Computed values

| Formula | Symmetry | Case | Theory | Remark | Result | expt. |
|---|---|---|---|---|---|---|
| LuO₇Si₂Y | C2, monoclinic | ε_biax = -0.8% in the (001) plane | PET-OMAD-S (machine-learned potential) | - | energy relative to the unstrained cell 0.984 meV/atom; mean in-plane stress, positive in tension -1.537 GPa | - |
| HfO₄Zr | Pc, monoclinic | ε_biax = -1% in the (001) plane | PBEsol | doubtful | mean electron effective mass 1.98 electron masses | - |
| O₄RuTi | P2₁/c, monoclinic | ε_biax = +3% in the (010) plane | PBE | - | longest distance from O to its first shell of neighbours 2.125 Å; strain normal to the (010) plane -2.662 % | - |
| Y2Sc2GaN5 | R3m | - | PBEsol | - | mean electron effective mass 0.26 electron masses | - |
| Al₃GaN₄ | P1, triclinic | 42% unlike-species pairs, Cm ordering | LDA | doubtful: it includes the strain energy of another functional's geometry | energy relative to the Pm order 0.681 meV/atom | - |
| HfCoSi | F-43m | - | PBEsol | - | formation energy -0.63 eV per atom | - |
| I₂Mn | P3̄m1, trigonal | 2 GPa | rev-vdW-DF2 | not the ground state | lowest optical phonon at the zone centre (negative if imaginary) 71.49 cm⁻¹ | - |
| Ge₂N₄Si | Cc, monoclinic | - | HSE06@PBE | - | calculated smallest direct gap 3.801 eV | - |
| Mo₂NbS₈W | P6̄m2, hexagonal | - | PBE+D3(BJ) | - | density 5.706 g/cm³; mean distance to the nearest neighbour 2.417 Å; lattice constant a 3.186 Å; lattice constant c 24.00 Å; mean distance from the W site to its 6 nearest neighbours 2.414 Å | - |
| alarsite (AlAsO₄) | - | - | PBE | - | formation energy -1.91 eV per atom | formation enthalpy = -1431.1 kJ/mol (298.15 K) |
| In₂N₄ScY | Cm, monoclinic | ε_biax = -1% in the (100) plane | PBE | - | volume 12.9 Å³ per atom | - |
| As₂Ni | Pa3̄, cubic | in the PtAs₂ lattice | SevenNet-0 (machine-learned potential) | - | bulk modulus 63 GPa | - |